Simulation summary

Calculations on BaIn2BiSb [P21/m] with r2SCAN+rVV10 yield a formation enthalpy of -0.60 eV atom⁻¹. Calculations on YMoN3 [Cc] with r2SCANh yield a formation enthalpy of -0.94 eV atom⁻¹. Calculations on TaC2O6 [P1, triclinic] with r2SCAN+rVV10 yield a formation enthalpy of -1.96 eV atom⁻¹. Calculations on Li8Zn2Ni6O15 [I4/mmm, tetragonal] with r²SCAN yield a formation enthalpy of -1.55 eV atom⁻¹. Calculations on La2FeVO6 [P21/c, monoclinic] with r2SCAN+U yield a formation enthalpy of -3.05 eV atom⁻¹. Calculations on Fe2Cr2O9 [C2/m, monoclinic] with r2SCAN+U+rVV10 yield a formation enthalpy of -1.53 eV atom⁻¹. Calculations on BaPdSc2O6 [P21/c, monoclinic] with r2SCAN+rVV10 yield a formation enthalpy of -2.74 eV atom⁻¹. With r²SCAN, we obtain for TaMoO [C2] a formation enthalpy of -1.48 eV atom⁻¹.